Computed values

[r²SCAN+SOC] Ca3La3Rh3PdPt2 (C2) (remark: doubtful: it includes the strain energy of another functional's geometry): mixing energy relative to CaLaRhPt and CaLaRhPd in the Amm2 structure = -1.556 meV atom⁻¹